PET-OMat-S (machine-learned potential) predicts that B20 FeSi (under 4 GPa) has a lowest optical phonon at the zone centre (negative if imaginary) of 212.8 cm⁻¹.
EAM (force field) gives Ni5PtCu10 (Cmmm) a lowest optical phonon at the zone centre (negative if imaginary) of 91.45 cm⁻¹.
PET-OMAD-S (machine-learned potential) predicts that Zr2Pd2InAs (I-42d) has a lowest optical phonon at the zone centre (negative if imaginary) of 90.20 cm⁻¹.
DFT-PBEsol predicts that Pd5Ge (Cmme) has a lowest optical phonon at the zone centre (negative if imaginary) of -68.97 cm⁻¹.
DFT-PBEsol gives B2 RuGa (Pm-3m) (+1.5% biaxial strain in the (001) plane) a lowest optical phonon at the zone centre (negative if imaginary) of 211.4 cm⁻¹.
DFT-PBEsol gives CsNaCd2Sb2 (P-3m1) a lowest optical phonon at the zone centre (negative if imaginary) of 44.68 cm⁻¹.
DFT-r2SCAN gives rhombohedral UCdO4 a lowest optical phonon at the zone centre (negative if imaginary) of 94.24 cm⁻¹, a mean electronic relative permittivity of 6.385, a long-wavelength refractive index (mean over directions) of 2.527 and a birefringence (extraordinary less ordinary index) of -0.207.
PET-OMat-S (machine-learned potential) predicts that Cs2Li4MoO6 (P-3m1) has a lowest optical phonon at the zone centre (negative if imaginary) of -134.0 cm⁻¹.
EAM (force field) predicts that TiFe2Al (P4/mmm) has a lowest optical phonon at the zone centre (negative if imaginary) of 170.8 cm⁻¹.
MACE-MPA-0 (machine-learned potential) gives Au3AlSbBi (P21/m) a lowest optical phonon at the zone centre (negative if imaginary) of 17.06 cm⁻¹.
GFN1-xTB (tight binding) gives Ag7Cu (P4/mmm) a lowest optical phonon at the zone centre (negative if imaginary) of 37.89 cm⁻¹.
r2SCAN+D3(BJ) gives C18H10Te2 (P21/c) a lowest optical phonon at the zone centre (negative if imaginary) of 25.10 cm⁻¹.